Simulation summary

| crystal | space group | functional | cell volume per atom [Å3/atom] |
|---|---|---|---|
| PdCo6Au2In3 | P3m1, trigonal | PBEsol | 15.0 |